Within HSEsol, tetragonal Cu4 Zn5 [I4/mmm] is found to have a N(E) within ~0.2 eV of EF of 0.179 states/eV per atom.
Within rMS-RPBEl, tetragonal Bi1 N1 Y2 [P4/nmm] is found to have a N(E) within ~0.2 eV of EF of 0.084 states/eV per atom.
Within rev-vdW-DF2, cubic Cu3 Li1 [Pm-3m] (applied [110]–[001] shear of +3.6%) (remark: doubtful) is found to have a N(E) within ~0.2 eV of EF of 0.349 states/eV per atom and a mean Fermi speed of 7.254 10⁵ m/s.
Within LDA, tetragonal Sn1 V2 [I4/mmm] is found to have a N(E) within ~0.2 eV of EF of 0.643 states/eV per atom and a mean Fermi speed of 3.420 10⁵ m/s.
Within PBEsol, hexagonal As1 Sn1 [P63/mmc] is found to have a N(E) within ~0.2 eV of EF of 0.277 states/eV per atom, a direction-averaged ωp of 5.778 eV, an intraband plasma frequency ωp (E ∥ ab) of 5.157 eV, a c-axis Drude plasma frequency of 6.853 eV, a ρ0λ averaged over transport directions of 16.62 10⁻¹⁶ Ω m² and a ρ0λ within the basal plane of 20.06 10⁻¹⁶ Ω m².
Within HSE06, rhombohedral Ba1 P2 Zr1 [R-3m] is found to have a N(E) within ~0.2 eV of EF of 0.100 states/eV per atom.
Within r2SCAN, hexagonal In1 P1 [P-6m2] is found to have a N(E) within ~0.2 eV of EF of 0.455 states/eV per atom, a mean Fermi speed of 8.620 10⁵ m/s and a total energy per atom referenced to the zinc-blende (B3) structure of 481.6 meV atom⁻¹.
MgLa2YN [P4/mmm] (on the lattice of MgLa2InN) was studied in HSE06, where its N(E) within ~0.2 eV of EF equals 0.904 states/eV per atom.
monoclinic ordered Sr0.5Ca0.5N2 [C2] (+2% axial strain in the [010] direction) was studied in optB88-vdW, where its N(E) within ~0.2 eV of EF equals 0.459 states/eV per atom.
Ag2AuIn [P4/mmm] was studied in AM05, where its N(E) within ~0.2 eV of EF equals 0.284 states/eV per atom and its mean Fermi speed equals 12.23 10⁵ m/s.
Within r2SCAN, tetragonal Cu1 O1 Pd1 Sb1 [P4/nmm] (in the unit cell of PdCuAsO) is found to have a N(E) within ~0.2 eV of EF of 0.406 states/eV per atom.
Within HSE06, HfNb2 [Cmcm] is found to have a N(E) within ~0.2 eV of EF of 0.957 states/eV per atom.
Within HSE06, orthorhombic Al4 Ni2 Ta1 Ti1 [Pmm2] is found to have a N(E) within ~0.2 eV of EF of 0.368 states/eV per atom, a shear modulus (VRH average) of 49.07 GPa, a Young's modulus (Voigt–Reuss–Hill average) of 132.2 GPa, an isotropic Poisson ratio (VRH) of 0.347, a longitudinal sound velocity vl (polycrystalline) of 5.641 km s⁻¹ and a polycrystalline transverse sound velocity of 2.730 km s⁻¹.
Within LDA, cubic Al3 Hf1 [Pm-3m] (at 12 GPa) is found to have a N(E) within ~0.2 eV of EF of 0.391 states/eV per atom and a mean Fermi speed of 8.577 10⁵ m/s.
Within HSE12s+SOC, rhombohedral Al1 Pt3 Sc2 [R-3m] is found to have a N(E) within ~0.2 eV of EF of 0.384 states/eV per atom.
fluorite-type PtSn2 [Fm-3m] (+2.4% biaxial strain in the (110) plane) was studied in OFR2, where its N(E) within ~0.2 eV of EF equals 0.360 states/eV per atom, its mean Fermi speed equals 8.381 10⁵ m/s, its ΔE vs. the undeformed cell equals 11.03 meV atom⁻¹ and its average in-plane stress (tensile positive) equals 3.179 GPa.
Within vdW-DF2, Nb2Ru2CN [Pm] is found to have a N(E) within ~0.2 eV of EF of 0.611 states/eV per atom.
Within PBEsol, monoclinic Mo2 Ta1 Ti1 [C2/m] (in the unit cell of TaWMo2) is found to have a N(E) within ~0.2 eV of EF of 1.172 states/eV per atom, a mean Fermi speed of 4.423 10⁵ m/s, a direction-averaged ωp of 7.159 eV and a ρ0λ averaged over transport directions of 5.431 10⁻¹⁶ Ω m².
Within r2SCAN, tetragonal Cu3 Mo1 [P4/mmm] is found to have a N(E) within ~0.2 eV of EF of 0.467 states/eV per atom, a mean Fermi speed of 5.627 10⁵ m/s, a direction-averaged ωp of 6.597 eV, an intraband plasma frequency ωp (E ∥ ab) of 7.441 eV, a c-axis Drude plasma frequency of 4.451 eV and a ρ0λ averaged over transport directions of 8.390 10⁻¹⁶ Ω m².
Within r2SCAN+rVV10, gray As [R-3m] (-1% uniaxial strain along [11-20]) is found to have a N(E) within ~0.2 eV of EF of 0.080 states/eV per atom, a ΔE vs. the undeformed cell of 0.636 meV atom⁻¹ and an axial stress under uniaxial loading (tensile positive) of -0.906 GPa.
TaNiP [P63/mmc] (on the lattice of HfNiP) was studied in LDA, where its N(E) within ~0.2 eV of EF equals 0.331 states/eV per atom and its maximum atom-resolved spin moment equals 0.000 Bohr magnetons.
Within LDA, orthorhombic Al1 B1 N1 P1 [Pmm2] (+2.4% axial strain in the [001] direction) is found to have a N(E) within ~0.2 eV of EF of 0.179 states/eV per atom, a mean Fermi speed of 8.056 10⁵ m/s, a ΔE vs. the undeformed cell of 3.846 meV atom⁻¹ and an axial stress under uniaxial loading (tensile positive) of 4.554 GPa.
Within vdW-DF3-opt2, TiZrSe3Te [P3m1] is found to have a N(E) within ~0.2 eV of EF of 0.397 states/eV per atom.
Within PBEsol, tetragonal Al2 Cu1 Ir1 [P4/mmm] is found to have a N(E) within ~0.2 eV of EF of 0.272 states/eV per atom, a mean Fermi speed of 6.861 10⁵ m/s, a shear modulus (VRH average) of 82.28 GPa, a Young's modulus (Voigt–Reuss–Hill average) of 214.3 GPa, an isotropic Poisson ratio (VRH) of 0.302 and a longitudinal sound velocity vl (polycrystalline) of 5.448 km s⁻¹.